DFT results

We ran PBE on FePtNi6 (Fm-3m) and found that its magnetic moment is 0.86 μB/atom. When a neutral hafnium antisite on the zirconium site in ordered Hf0.5Zr0.5C (R-3m) (28-atom cell) is calculated with WC, the density of states within about 0.4 eV of the Fermi level is 0.156 states/eV per atom. We ran LDA on the (110) surface of AgCu (P4/nmm) (4.0 Å film) (remark: doubtful: the k-mesh, or the interpolation on it, may be too coarse) and found that its work function is 5.02 eV. When the (11-20) surface of Al2O3 (R-3) (9.6 Å film) is calculated with PBE, the ionization potential is 7.26 eV.